DFT results

At the DFT-r2SCAN level, neutral V_Rh in Rh5MoTi6 in Cmmm shows a M_tot(with vacancy) − M_tot(pristine) of 0.00 μ_B.

According to DFT-r2SCAN, NaAu2Zn9 in I41/amd has an atomic volume of 16.4 A^3/atom.

At the DFT-r2SCAN level, Al3Fe7 in R-3m shows a maximum local magnetic moment of 2.69 μ_B, a saturation magnetisation μ_0M_s of 1.63 T, an abs((N_↑ − N_↓)/(N_↑ + N_↓)) at EF of 65 % and a magnetic energy difference ΔE = E_other − EFM (lowest-energy other order) of 24 meV per magnetic atom.

According to DFT-r2SCAN, Zr2Ba2O5 in P4/mmm has a specific surface energy of the easiest face in its most favourable termination of 0.33 J/m^2 and a WF of the most easily formed facet in its most stable termination of 2.66 eV.